First-principles data

* orthorhombic Pd6CoAl2 [Fmmm]: rMS-RPBEl D(E) averaged from about 0.2 eV below to about 0.2 eV above E_F 0.372 states/eV per atom, spin polarisation of the electronic states near the Fermi level -17.10 %, maximum local spin moment 2.090 μ_B